First-principles data

Q: What does LDA give for a parallel-oriented MoSe2 bilayer during a lateral shift of its top layer from AbA BcB to AbA CaC stacking (biaxially strained by +1%, stacking written from the bottom layer up, anion sites capitalized) (remark: not checked against measurements; the LDA lacks long-range dispersion)?
A: The interlayer binding energy is 13.33 meV/Å².